First-principles data

Within DFT (r2SCAN), AgAu$_4$Zn [C2/m] (remark: metallic, and in good metals electrons carry most of the heat) is found to have a B/G of 8.00, a compressional wave velocity of 3.20 km s⁻¹, a S-wave velocity V$_S$ of 1.05 km s⁻¹, an average speed of sound of 1.19 km s⁻¹, a Debye temperature of 138 K and a minimum lattice thermal conductivity of 0.45 W m-1 K-1.